First-principles data

| Crystal | Space group | System | Method | Remark | Result |
|---|---|---|---|---|---|
| orthorhombic perovskite PbZrO$_{3}$ | Pbam | arsenic at the oxygen position, substitutional on Wyckoff letter e (multiplicity 4), CN(Zr) = 2, CN(Pb) = 2, overall mean neighbour distance 2.33 Å | HSE06 hybrid DFT | this charge state isn't settled | nearest-neighbour As–O distance, charge state +7 1.75 Å; arsenic displacement from the lattice site in the +7 charge state 1.77 Å; nearest-neighbour As–O distance, charge state +5 1.73 Å; arsenic displacement from the lattice site in the +5 charge state 1.61 Å; nearest-neighbour As–O distance, charge state +4 1.78 Å; arsenic displacement from the lattice site in the +4 charge state 2.01 Å |
| ordered inverse spinel Zn$_{2}$SnO$_{4}$ | P4$_{1}$22 | arsenic at the tin position | r2SCAN meta-GGA | this charge state isn't settled | nearest-neighbour As–O distance, charge state 0 1.85 Å; arsenic displacement from the lattice site in the 0 charge state 0.08 Å |
| corundum-type Ga$_{2}$O$_{3}$ | - | arsenic at the oxygen position | r2SCAN meta-GGA | - | nearest-neighbour As–O distance, charge state +7 1.82 Å; arsenic displacement from the lattice site in the +7 charge state 2.06 Å |
| monoclinic WO$_{3}$ | P2$_{1}$/c | arsenic at the oxygen position, occupying 4e with 2 W neighbours at an average 1.91 Å | DD-RSH-CAM | this charge state isn't settled | nearest-neighbour As–O distance, charge state +7 1.76 Å; arsenic displacement from the lattice site in the +7 charge state 2.03 Å |